At the G0W0@ωB97X-D3(BJ)//ωB97X-D3(BJ) level, gaseous Sn(allyl)Me3 (name: (allyl)trimethyltin) (remark: not checked against measurements) shows a binding energy of occupied level 14, counted from the highest, with levels of like energy grouped of 22.4 eV and a binding energy of occupied level 15, counted from the highest, with levels of like energy grouped of 24.6 eV.
At the G0W0@ωB97X-D3(BJ)//ωB97X-D3(BJ) level, gaseous TeH(NHtBu) (name: (tert-butylamido)hydridotellurium) (remark: not checked against measurements) shows a binding energy of occupied level 14, counted from the highest, with levels of like energy grouped of 22.4 eV, a binding energy of occupied level 15, counted from the highest, with levels of like energy grouped of 24.3 eV and a binding energy of occupied level 16, counted from the highest, with levels of like energy grouped of 27.5 eV.